First-principles data

[ωB97M-V//ωB97X-D3(BJ)] gas-phase dissociation BH(OiPr)⁻ → B(OiPr) + H⁻ (remark: not checked against measurements): energy of dissociation at 0 K = 1.63 eV